Calculated properties

B1-MgO/B1-BeO (110) superlattice, alternating layers 4 and 2 cation planes thick, mechanically free; PBEsol (remark: not checked against measurements); energy with respect to 0.667 rock-salt MgO + 0.333 wurtzite BeO 193.9 meV per formula unit